Simulation summary

1. amorphous InGaZnO_x (In/Ga/Zn molar ratio 1/1/2), Ga atom (neighbours O at 1.84, 1.84, 1.88 and 1.90 Å; nearest metal In at 3.08 Å; 6.63 Å from the defect) at an O vacancy holding one H (charge 0; as H on metal; the missing O was bonded to 2 Ga and 1 Zn; nearest metals Ga at 1.5 Å, Zn at 2.0 Å, In at 3.0 Å, Zn at 3.2 Å and Zn at 3.3 Å): HSE06 on r²SCAN geometries (remark: not checked against measurements; a learned potential made the glass; this method's Ga and In couplings were 30 to 70% too small in two measured radicals; the isotropic part lacks core polarization; this form is never the stable one in HSE06) ⁶⁹Ga isotropic HFC constant 143 MHz, smallest-magnitude principal component of the ⁶⁹Ga HFC tensor 138 MHz, principal value of A(⁶⁹Ga) with the second-largest magnitude 138 MHz, principal value of A(⁶⁹Ga) with the largest magnitude 152 MHz
2. low-density amorphous InGaZnO4 (4.75 g/cm³), Ga atom (neighbours O at 1.83, 1.84, 1.89 and 1.92 Å; nearest metal In at 3.09 Å; 4.25 Å from the defect) at an O vacancy with one H 4.1 Å away (charge 0; as H on metal; the missing O was bonded to 1 In and 2 Ga; the metals nearest to the vacant site are In at 1.7 Å, Ga at 2.3 Å, Zn at 2.3 Å, Zn at 3.8 Å and Ga at 3.8 Å): HSE06 on r²SCAN geometries (remark: not checked against measurements; a learned potential made the glass; this method's Ga and In couplings were 30 to 70% too small in two measured radicals; the isotropic part lacks core polarization; this form is never the stable one in HSE06) ⁶⁹Ga isotropic HFC constant 44.5 MHz, smallest-magnitude principal component of the ⁶⁹Ga HFC tensor 41.7 MHz, principal value of A(⁶⁹Ga) with the second-largest magnitude 41.9 MHz, principal value of A(⁶⁹Ga) with the largest magnitude 49.8 MHz